DFT results

At the PBEsol+D3(BJ) level, GaBPSb [P3m1] (+2% biaxial strain in the (0001) plane) shows a directional harmonic mean hole mass ⟨1/mh*⟩⁻¹ of 0.226 m0. At the PBEsol level, Mo2GeSi [Fm-3m] shows a theoretical band gap Eg of 0.00 eV.